With vdW-DF-C09, we obtain for a chalcopyrite AgGaSe2(110) slab (6.3 Å film) a surface formation energy of 0.46 J/m^2.
Calculations on an ordered AlAs0.5Sb0.5(11-20) slab [R3m] (14.6 Å film) with LDA yield a surface formation energy of 0.73 J/m^2.
With GGA-PBE, we obtain for a hexagonal WN(11-20) slab [P-6m2] (8.5 Å film) (remark: doubtful: it includes the strain energy of another functional's geometry) a surface formation energy of 1.60 J/m^2.
With r²SCAN, we obtain for the (110) surface of SnGeTe2 [P4/mmm] (9.2 Å film) (remark: doubtful: it includes the strain energy of another functional's geometry) a surface formation energy of 0.23 J/m^2.